{"compound": "Ge4Te9", "space_group": "Pca21", "method": "r2SCAN+rVV10", "shear modulus [GPa]": 9.1, "Young's modulus E [GPa]": 22.5, "Poisson's ratio": 0.23, "density [g cm⁻³]": 5.13, "bulk modulus B [GPa]": 12.3, "AU": 1.4}
{"compound": "C12H14O2S", "space_group": "P-1", "method": "r2SCAN+rVV10", "shear modulus [GPa]": 6.6, "Young's modulus E [GPa]": 17.0, "Poisson's ratio": 0.28, "density [g cm⁻³]": 1.43, "bulk modulus B [GPa]": 12.7, "AU": 1.4}
{"compound": "Cu2TaTiGe4", "space_group": "P4mm", "method": "r²SCAN", "shear modulus [GPa]": 88.4, "Young's modulus E [GPa]": 220, "Poisson's ratio": 0.25, "density [g cm⁻³]": 8.99, "bulk modulus B [GPa]": 143, "AU": 0.27}
{"compound": "HfCu2Se2S", "space_group": "C2/m", "method": "r²SCAN", "shear modulus [GPa]": 26.0, "Young's modulus E [GPa]": 67.7, "Poisson's ratio": 0.30, "density [g cm⁻³]": 6.79, "bulk modulus B [GPa]": 52.5, "AU": 0.77}
{"compound": "In4Au2La3", "space_group": "C2/m", "method": "r²SCAN", "shear modulus [GPa]": 35.0, "Young's modulus E [GPa]": 89.2, "Poisson's ratio": 0.28, "density [g cm⁻³]": 8.72, "bulk modulus B [GPa]": 63.9, "AU": 0.23}
{"compound": "In3PdRh2Y3", "space_group": "P-62m", "method": "r²SCAN", "shear modulus [GPa]": 32.1, "Young's modulus E [GPa]": 87.1, "Poisson's ratio": 0.36, "density [g cm⁻³]": 8.00, "bulk modulus B [GPa]": 103, "AU": 0.71}
{"compound": "BaSrSnO4", "space_group": "Cmcm", "method": "r²SCAN", "shear modulus [GPa]": 60.9, "Young's modulus E [GPa]": 156, "Poisson's ratio": 0.28, "density [g cm⁻³]": 6.17, "bulk modulus B [GPa]": 117, "AU": 0.22}
{"compound": "SiAsTe3", "space_group": "R-3", "method": "r2SCAN+rVV10", "shear modulus [GPa]": 16.3, "Young's modulus E [GPa]": 41.1, "Poisson's ratio": 0.26, "density [g cm⁻³]": 5.43, "bulk modulus B [GPa]": 24.0, "AU": 2.8}
{"compound": "Sm3NaSiS7", "space_group": "P63", "experiment": "density 4.935 g/cm³ (hexagonal, single crystal, calculated from X-ray cell)", "method": "r²SCAN", "shear modulus [GPa]": 38.0, "Young's modulus E [GPa]": 96.7, "Poisson's ratio": 0.27, "density [g cm⁻³]": 4.71, "bulk modulus B [GPa]": 71.2, "AU": 0.21}
{"compound": "HfBaOS2", "space_group": "P4/mmm", "method": "r²SCAN", "shear modulus [GPa]": 64.1, "Young's modulus E [GPa]": 159, "Poisson's ratio": 0.24, "density [g cm⁻³]": 6.15, "bulk modulus B [GPa]": 97.8, "AU": 0.59}
{"compound": "holmium dodecaboride", "space_group": "Fm-3m", "experiment": "density 4.655 g/cm³ (UB12 type, powder, X-ray density)", "method": "r²SCAN", "shear modulus [GPa]": 213, "Young's modulus E [GPa]": 485, "Poisson's ratio": 0.14, "density [g cm⁻³]": 4.69, "bulk modulus B [GPa]": 225, "AU": 0.22}
{"compound": "ZrHfLa2P4", "space_group": "P2/m", "method": "r²SCAN", "shear modulus [GPa]": 65.4, "Young's modulus E [GPa]": 163, "Poisson's ratio": 0.25, "density [g cm⁻³]": 6.26, "bulk modulus B [GPa]": 106, "AU": 0.95}
{"compound": "NiBa2Te4O10Cl2", "space_group": "P-1", "method": "r2SCAN+U", "shear modulus [GPa]": 21.7, "Young's modulus E [GPa]": 55.1, "Poisson's ratio": 0.27, "density [g cm⁻³]": 5.05, "bulk modulus B [GPa]": 37.4, "AU": 1.3}
{"compound": "GaIn2F8", "space_group": "C2/m", "method": "r²SCAN", "shear modulus [GPa]": 34.6, "Young's modulus E [GPa]": 93.6, "Poisson's ratio": 0.35, "density [g cm⁻³]": 5.47, "bulk modulus B [GPa]": 105, "AU": 3.1}
{"compound": "C10H6CrO5", "space_group": "P-1", "method": "r2SCAN+rVV10", "shear modulus [GPa]": 4.5, "Young's modulus E [GPa]": 12.0, "Poisson's ratio": 0.34, "density [g cm⁻³]": 1.84, "bulk modulus B [GPa]": 12.5, "AU": 8.9}
{"compound": "AlIn2Pd4Ca", "space_group": "R-3m", "method": "r²SCAN", "shear modulus [GPa]": 30.7, "Young's modulus E [GPa]": 80.9, "Poisson's ratio": 0.32, "density [g cm⁻³]": 8.32, "bulk modulus B [GPa]": 56.2, "AU": 1.9}
{"compound": "Co6MnHf2", "space_group": "Fmmm", "method": "r²SCAN", "shear modulus [GPa]": 87.5, "Young's modulus E [GPa]": 224, "Poisson's ratio": 0.28, "density [g cm⁻³]": 10.7, "bulk modulus B [GPa]": 170, "AU": 0.21}
{"compound": "PtBa2F6", "space_group": "Cmce", "method": "r²SCAN", "shear modulus [GPa]": 12.2, "Young's modulus E [GPa]": 34.4, "Poisson's ratio": 0.41, "density [g cm⁻³]": 5.85, "bulk modulus B [GPa]": 60.6, "AU": 1.2}
{"compound": "Au2Pd2Mo", "space_group": "P-3m1", "method": "r²SCAN", "shear modulus [GPa]": 27.6, "Young's modulus E [GPa]": 78.7, "Poisson's ratio": 0.43, "density [g cm⁻³]": 14.5, "bulk modulus B [GPa]": 172, "AU": 2.3}
{"compound": "IrMn3", "space_group": "P4/mmm", "experiment": "IrMn3 (L12 (AuCu3 type), Pm-3m): density 11070 kg/m³", "method": "r²SCAN", "shear modulus [GPa]": 94.0, "Young's modulus E [GPa]": 231, "Poisson's ratio": 0.23, "density [g cm⁻³]": 10.7, "bulk modulus B [GPa]": 142, "AU": 0.89}
{"compound": "MnOF", "space_group": "P41212", "method": "r2SCAN+U", "shear modulus [GPa]": 67.7, "Young's modulus E [GPa]": 179, "Poisson's ratio": 0.32, "density [g cm⁻³]": 4.62, "bulk modulus B [GPa]": 168, "AU": 1.8}
{"compound": "IrP2O7", "space_group": "P-1", "method": "r²SCAN", "shear modulus [GPa]": 39.5, "Young's modulus E [GPa]": 99.7, "Poisson's ratio": 0.26, "density [g cm⁻³]": 4.82, "bulk modulus B [GPa]": 56.4, "AU": 3.6}
{"compound": "MoZr5N6", "space_group": "C2/m", "method": "r²SCAN", "shear modulus [GPa]": 143, "Young's modulus E [GPa]": 366, "Poisson's ratio": 0.27, "density [g cm⁻³]": 7.51, "bulk modulus B [GPa]": 270, "AU": 0.66}
{"compound": "Al6Sr4O12S", "space_group": "I-43m", "method": "r²SCAN", "shear modulus [GPa]": 32.7, "Young's modulus E [GPa]": 87.3, "Poisson's ratio": 0.34, "density [g cm⁻³]": 3.07, "bulk modulus B [GPa]": 89.0, "AU": 0.22}
{"compound": "PdIrZr3", "space_group": "Cmcm", "method": "r²SCAN", "shear modulus [GPa]": 37.8, "Young's modulus E [GPa]": 104, "Poisson's ratio": 0.38, "density [g cm⁻³]": 9.96, "bulk modulus B [GPa]": 147, "AU": 0.14}
{"compound": "Ir3Ni3Ti2", "space_group": "Pmmm", "method": "r²SCAN", "shear modulus [GPa]": 136, "Young's modulus E [GPa]": 347, "Poisson's ratio": 0.27, "density [g cm⁻³]": 13.6, "bulk modulus B [GPa]": 256, "AU": 0.49}
{"compound": "SrIrPdGaSn", "space_group": "P4/nmm", "method": "r²SCAN", "shear modulus [GPa]": 26.3, "Young's modulus E [GPa]": 72.7, "Poisson's ratio": 0.38, "density [g cm⁻³]": 9.07, "bulk modulus B [GPa]": 101, "AU": 0.40}
{"compound": "AgCuF4", "space_group": "I4/mcm", "method": "r²SCAN", "shear modulus [GPa]": 18.5, "Young's modulus E [GPa]": 50.5, "Poisson's ratio": 0.37, "density [g cm⁻³]": 5.40, "bulk modulus B [GPa]": 62.8, "AU": 0.48}
{"compound": "MgCaSrAsP", "space_group": "Cmc21", "method": "r2SCAN+rVV10", "shear modulus [GPa]": 32.2, "Young's modulus E [GPa]": 79.0, "Poisson's ratio": 0.23, "density [g cm⁻³]": 3.34, "bulk modulus B [GPa]": 45.7, "AU": 0.77}
{"compound": "Pd2Ca2Sr", "space_group": "P4/mbm", "method": "r²SCAN", "shear modulus [GPa]": 19.4, "Young's modulus E [GPa]": 50.1, "Poisson's ratio": 0.30, "density [g cm⁻³]": 4.73, "bulk modulus B [GPa]": 40.6, "AU": 0.23}
{"compound": "C7H5Cl2FN2O3", "space_group": "P-1", "method": "r2SCAN+rVV10", "shear modulus [GPa]": 7.3, "Young's modulus E [GPa]": 18.8, "Poisson's ratio": 0.30, "density [g cm⁻³]": 1.95, "bulk modulus B [GPa]": 14.6, "AU": 4.2}
{"compound": "CoTiZr", "space_group": "P4/nmm", "method": "r²SCAN", "shear modulus [GPa]": 42.9, "Young's modulus E [GPa]": 117, "Poisson's ratio": 0.36, "density [g cm⁻³]": 6.52, "bulk modulus B [GPa]": 141, "AU": 0.54}